| formula | system | functional | remark | bond dissociation energy at 0 K [eV] |
|---|---|---|---|---|
| reaction In(OH2)(g) → In(g) + H2O(g) | - | B2GP-PLYP-D3(BJ)//ωB97X-D3(BJ) | not checked against measurements | 0.13 |
| the gas-phase dissociation Mg(SiH3)2 → Mg(SiH3) + SiH3 | - | CCSD(T)//ωB97X-D3(BJ) | not checked against measurements | 2.54 |
| the gas-phase dissociation Co(O)H → CoO + H | - | CCSD(T)//ωB97X-D3(BJ) | not checked against measurements; some of this molecule's thresholds have a large triples correction | 2.49 |
| gas-phase dissociation Ir(acac)(CO)2 → Ir(acac)(CO) + CO | acac: acetylacetonato | PBE0-D3(BJ)//ωB97X-D3(BJ) | not checked against measurements | 3.12 |
| the gas-phase dissociation Si(vinyl)Cl → SiCl + C2H3 | - | r²SCAN-D4//ωB97X-D3(BJ) | not checked against measurements | 3.36 |
| the gas-phase dissociation Co(MeCp)(CO) → Co(CO) + MeCp | - | r²SCAN-D4//ωB97X-D3(BJ) | not checked against measurements | 3.79 |
| the gas-phase dissociation TaH5 → TaH4 + H | - | r²SCAN-D4//ωB97X-D3(BJ) | not checked against measurements | 2.70 |
| the gas-phase dissociation ReOCl2 → ReOCl + Cl | - | CCSD(T)//ωB97X-D3(BJ) | not checked against measurements; some of this molecule's thresholds have a large triples correction | 4.26 |
| the gas-phase dissociation C2H → CH + C | parent molecule: ethynyl radical | ωB97M-V//ωB97X-D3(BJ) | not checked against measurements | 7.45 |
| gas-phase reaction Li(allyl) → Li + allyl | - | ωB97M-V//ωB97X-D3(BJ) | not checked against measurements | 2.22 |
| dissociation of MoClBr3 into MoBr3 and Cl in the gas phase | - | r²SCAN-D4//ωB97X-D3(BJ) | not checked against measurements | 3.70 |
| gas-phase dissociation Mo(OMe)3 → Mo(OMe)2 + OCH3 | - | CCSD(T)//ωB97X-D3(BJ) | not checked against measurements; a ground state's spin is unsure | 3.97 |
| the gas-phase dissociation Ge(NH2)2 → Ge(NH2) + NH2 | - | PBE0-D3(BJ)//ωB97X-D3(BJ) | not checked against measurements | 3.50 |
| dissociation of HfCl(OH)2 into Hf(OH)2 and Cl in the gas phase | - | PBE0-D3(BJ)//ωB97X-D3(BJ) | not checked against measurements | 5.25 |
| gas-phase dissociation WO2(OiPr)2 → WO2(OiPr) + OiPr | - | B2GP-PLYP-D3(BJ)//ωB97X-D3(BJ) | not checked against measurements | 4.95 |
| the gas-phase dissociation AlCpCl2 → AlCl2 + Cp | - | CCSD(T)//ωB97X-D3(BJ) | not checked against measurements | 3.43 |
| gas-phase dissociation SiMe(NH2) → Si(NH2) + CH3 | - | r²SCAN-D4//ωB97X-D3(BJ) | not checked against measurements | 2.85 |
| SiCl2(NCO) → SiCl2 + NCO (gas phase) | - | PBE0-D3(BJ)//ωB97X-D3(BJ) | not checked against measurements | 3.30 |
| gas-phase dissociation AlMe2(NHtBu) → AlMe2 + NHtBu | - | ωB97M-V//ωB97X-D3(BJ) | not checked against measurements | 4.46 |
| gas-phase dissociation GeH2(tBu) → GeH2 + tBu | - | CCSD(T)//ωB97X-D3(BJ) | not checked against measurements | 1.87 |
| dissociation of PtCl2 into PtCl and Cl in the gas phase | - | PBE0-D3(BJ)//ωB97X-D3(BJ) | not checked against measurements | 3.65 |
| the gas-phase dissociation TiCl3(NSi2H6) → TiCl2(NSi2H6) + Cl | - | ωB97M-V//ωB97X-D3(BJ) | not checked against measurements | 3.87 |
| gas-phase dissociation AlMe2(AsH3) → AlMe2 + AsH3 | - | PBE0-D3(BJ)//ωB97X-D3(BJ) | not checked against measurements | 0.37 |
| gas-phase dissociation MoO2Cl2(NHMe2) → MoO2Cl2 + HNMe2 | - | B2GP-PLYP-D3(BJ)//ωB97X-D3(BJ) | not checked against measurements | 1.01 |